crystal & system & functional & remark & effective correlation energy U for defect charge q = 0 [eV] \\
\hline
Si on C's site near the interface of nitrided SiO2 on the polar faces of 4H-SiC & 3.1 Å into the 4H-SiC from interface 2, the C face, (000-1), of 4H-SiC against nitrided SiO2, at a site bonded to 4 Si & HISS & one site in one model; not converged with the cell's size; the same calculation in HSE06 missed its lab check & 2.84 \\